{"formula": "Ba2PbZr3O9", "sg": "C2", "case": "+2.4% biaxial strain in the (100) plane", "xc": "LDA", "effective mass of electrons [m₀]": 0.65}
{"formula": "KRbLa2O4", "sg": "P-6m2", "xc": "r²SCAN", "effective mass of electrons [m₀]": 0.86}
{"formula": "Ba₂CuInO₃S", "sg": "P4/nmm, #129", "case": "shear strain of +4.5% between the [110] and [001] directions", "xc": "optB88-vdW", "remark": "doubtful: the cells may differ in a second way, such as a distortion that only some of them made, so their differences needn't come from the stated change", "calculated E_gap [eV]": 0.4}
{"formula": "LiGe₂P₃", "sg": "Cc, #9", "xc": "optPBE-vdW", "hole effective mass m_h* harmonically averaged over directions [m₀]": 0.256}
{"formula": "In2Pb7", "sg": "P-31m", "case": "on the lattice of In2Sn7", "xc": "vdW-DF-cx", "electronic density of states near the Fermi level (within about 0.2 eV) [states/eV per atom]": 0.393}
{"formula": "Cd4MnPd5", "sg": "P4/mmm", "xc": "r²SCAN", "remark": "not the ground state", "cell volume per atom [Å^3/atom]": 17}
{"formula": "Ba₂AuZn₂Sb₃", "sg": "P6₃/mmc, #194", "case": "pressurized to 0.5 GPa", "xc": "GGA-PBEsol", "lattice parameter along the a axis [Å]": 4.632, "c-axis length [Å]": 24.73, "crystal density [g cm⁻³]": 6.993, "mean nearest-neighbor separation [Å]": 2.898, "average nearest-neighbor distance at the 12-coordinate Ba site [Å]": 3.598}
{"formula": "Pd2B", "sg": "P63/mmc", "xc": "LDA", "calculated E_gap [eV]": 0.0}